Calculated properties

LDA gives ordered CoGe₀.₅Si₀.₅ (100) (P2₁) (thickness t = 8.9 Å) (remark: doubtful: it includes the strain energy of another functional's geometry) a surface energy of 1.9 J/m2.
PBE gives AlInSc₂N₄ (010) (C2/m) (thickness t = 4.8 Å) a calculated smallest direct gap of 0.298 eV.